Computed values

1. amorphous InGaZnO₄ quenched at 270 K/ps, In atom (with a share of the trapped electrons; neighbours O at 2.16, 2.18, 2.18 and 2.25 Å; nearest metal In at 2.89 Å; 2.48 Å from the defect) at an O vacancy holding one H (charge -1; as H on metal; the missing O was bonded to 1 In and 2 Ga; nearest metals Ga at 1.7 Å, Ga at 1.8 Å, In at 2.5 Å, Ga at 3.4 Å and Zn at 3.4 Å): LAK ΔSCF on r2SCAN geometries (remark: not checked against measurements; a learned potential made the glass; metals trap two of the electrons, and in HSE06 such forms are almost never as stable as charge +1; includes a lasting rearrangement of the glass; without the cell's charged background, about 0.2 eV higher per unit of positive charge) core-level In 3d binding-energy shift (relative to its element's mean in the defect-free film) 0.28 eV